Calculated properties

| Compound | Space group | Case | Functional | Remark | Result |
|---|---|---|---|---|---|
| β-Si3N4(0001) with 6.0 Si-H and 6.0 NH per nm² | - | one impact of a neutral 25 eV Ar atom, incident along the normal, on a line that passes 0.10 Å from H 0.6 Å above the top and 0.53 Å from N 0.2 Å below the top, slab at 0 K, at the moment of the greatest force on the projectile | r2SCAN | not checked against measurements; one trajectory, not a mean | potential energy (relative to the slab at rest and the projectile far away) 10.50 eV |
| wurtzite aluminium nitride | #186 | Mg–Sc defect pair (Mg_Al–Sc_Al), charge 0, spin 1/2, about Cs symmetry, nucleus: N with 3 Al at 1.90 to 1.91 Å and 1 Mg at 2.21 Å, with the most spin | r²SCAN on HSE06 geometries | in a test radical the isotropic part was over 25% off the all-electron value | isotropic ¹⁴N hyperfine coupling a 30.3 MHz; axial ¹⁴N hyperfine coupling b (A∥ = a + 2b) 26.2 MHz |
| a-SiO₂ terminated by OH at an areal density of 4.1 nm⁻² | - | band of the rock of CH3 bonded to N (the 2nd highest in wavenumber of 4 such; one mode per cell) at the reacting site after the step O-H* + SiMe2(NMe2)2 → O-SiMe(NMe2)2* + CH4, slab model with a cell area of 1.5 nm² | r²SCAN+rVV10 | one small patch, and a learned potential made the glass; the product may have lower forms | share of the named motion in the band 61 % |
| Co(acac)2-based thermal ALD of cobalt on cobalt (0001) with O₂ as the reactant gas | - | doses: 10 Pa for 2 s then 100 Pa for 10 s, with 5 s purges, acac: acetylacetonate | a mean-field microkinetic model on optB88-vdW//rev-vdW-DF2 (worse than guessing on published processes) | this model missed its lab check; the growth of metal is probably false, as such processes give oxides; the model has no sink for the precursor's carbon, so any that stays limits growth; saturation is unsure, as dense layers rebuild the surface; no growth of Co, with solid Co3O4 favoured; that may be false, as this functional puts deposition too far uphill | net Co growth per cycle (100 °C) 0.00 atoms/nm²; net Co growth per cycle (200 °C) 0.00 atoms/nm² |
| amorphous In-Ga-O with In:Ga = 2:1 | - | H atom (neighbours Ga at 1.67 Å (which has 4 O), In at 2.06 Å (5 O); nearest O at 2.55 and 2.74 Å; H at 2.26 Å) at an O vacancy holding two H (charge 0; as two H on metals; the missing O was bonded to 1 In and 2 Ga; nearest metals Ga at 1.9 Å, Ga at 2.0 Å, In at 2.5 Å, In at 3.1 Å and In at 3.3 Å) | HSE06 on r²SCAN geometries | such values missed their lab check, which had only other elements; a learned potential made the glass | quadrupole coupling C_Q of ²H 0.075 MHz; field-gradient asymmetry η 0.07 |
| amorphous In-Ga oxide (In:Ga = 1:5) | - | In atom (bonded to 6 O at 2.12 to 2.25 Å), defect-free, quenched sample 6 | r2SCAN | such values missed their lab check, which had only other elements; a learned potential made the glass | quadrupole coupling C_Q of ¹¹⁵In -119 MHz; field-gradient asymmetry η 0.17 |
| diamond (carbon) | - | N interstitial (Nᵢ), q = -1, C2v | RPBE at r²SCAN's lattice | - | bond length N-C (the shortest at the defect) 1.280 Å |
| reaction SiN(CH3)2* + H* → HN(CH3)2* + Si* on Sc/Si-terminated ScSi(010) (axes c < a < b) | - | - | harmonic transition-state theory on optB88-vdW//rev-vdW-DF2 | the same calculation in rev-vdW-DF2 missed its lab check on barriers; a lower path, on which other bonds change too, may exist | log10 of the forward rate constant in s⁻¹ (200 °C, per site at unit coverages) -7.2; log10 of the forward rate constant in s⁻¹ (300 °C, per site at unit coverages) -3.6; log10 of the forward rate constant in s⁻¹ (400 °C, per site at unit coverages) -1.1; log10 of the backward rate constant in s⁻¹ (300 °C, per site at unit coverages) -3.1 |
| V/NiSi(010) (single adatom, clean surface, Pnma setting with b shortest) | - | - | rev-vdW-DF2 | the same calculation in r2SCAN+rVV10 missed its lab check on metal adatoms; the adatom is metastable, as it's lower once it enters or rearranges the surface; probably depends on the cell's size; functionals disagree on its spin; the thin slab distorts; the surface is metastable, as it has a lower form | adsorption energy from the free atom (negative if bound) -5.228 eV |
| wurtzite GaN co-doped with Li (8.33% of cation sites) and Zr (16.7% of cation sites) | - | 0 GPa, one Ga₃₆Zr₈Li₄N₄₈ quasirandom supercell, spatially uniform +P to −P switching through P6_3/mmc | PBEsol | not checked against measurements | switching barrier 240.8 meV per formula unit; energy of the reversed state relative to the start, with the dopants left in place 2.6 meV per formula unit; spontaneous polarization (half the charge switched along c) 121.5 μC/cm² |
| Ru₂Al₃ | #139 | Mg diffusing by the vacancy mechanism, at an Al lattice site with a paired Al vacancy, rich limits bounded by the pure elements or by spontaneously forming vacancies, no competing compounds included | PBEsol on r²SCAN geometries | the same calculation in r2SCAN missed its lab check; an upper bound; diffusion in real samples may be far faster | activation energy of diffusion with equilibrium vacancies (Ru-rich) 2.93 eV; activation energy of diffusion with equilibrium vacancies (Al-rich) 4.05 eV |
| hexagonal La2O3 | P-3m1 | Ge on La's site next to N on O's site, charge +3, spin 1/2, on the O site with 4 La at a mean 2.39 Å, about C1 symmetry, nucleus: Ge with 3 O at 1.75 to 1.77 Å and 1 N at 1.91 Å, part of the defect, 1.91 Å from the atom with the most spin | r²SCAN on HSE06 geometries | the isotropic part lacks core polarization | isotropic ⁷³Ge hyperfine coupling a 18.6 MHz; axial ⁷³Ge hyperfine coupling b (A∥ = a + 2b) 0.67 MHz |
| reaction Al(CH3CH(CH2)CH3)I* → Al(CH3CH(CH2)CH3)* + I* on Al/Cu-terminated η2-CuAl(001) (axes b < c < a) | - | - | optB88-vdW//rev-vdW-DF2 | the same calculation in rev-vdW-DF2 missed its lab check | activation barrier from the adsorbed reactant 0.20 eV |
| the reaction Ti(CH3CH(CH3)O)4* → Ti(CH3CH(CH3)O)3(CH3C(CH3)O)* + H* on Si-terminated C54-TiSi2(111) precovered with 7.7 CH3 per nm² | - | 1.82 nm² cell | harmonic transition-state theory on rev-vdW-DF2 | this method missed its lab check on clean surfaces' barriers; the surface itself rearranges; a lower path may have been missed; may be too fast, as any rise to the separated fragments isn't counted | log10 of the reaction probability per collision from the gas (300 °C, if the layer doesn't block it) -16.9 |
| O at an interstitial site in amorphous Ga-Zn oxide (Ga:Zn = 1:1 at. ratio) | - | at a site where it rests at charge 0 as a peroxide ion, with O bonded to Zn at 1.96 Å, Zn at 2.07 Å, and O bonded to Zn at 2.03 Å, Zn at 2.16 Å, Zn at 2.19 Å, Zn at 2.42 Å, Fermi level at the conduction band minimum, against ½O2 | HISS | a learned potential made the glass; not checked against measurements, and a related check on crystals missed; one site in one model; may include the glass's own relaxation | formation energy (charge 0) 0.69 eV; formation energy (charge -2) -3.09 eV |
| amorphous In-Ga-Zn-O (In:Ga:Zn = 3:2:1) | - | Zn atom (bonded to 4 O; 3.04 Å from the defect) at interstitial H (charge -1; as a hydroxyl; nearest metals Ga at 2.5 Å, In at 2.6 Å, Zn at 2.6 Å, Zn at 3.0 Å and In at 3.1 Å) | HSE06 on r²SCAN geometries | such values missed their lab check; a learned potential made the glass; it may ionize in a larger cell; metals trap two of the electrons, and in HSE06 such forms are almost never as stable as charge +1; includes a lasting rearrangement of the glass | quadrupole coupling C_Q of ⁶⁷Zn 25.6 MHz |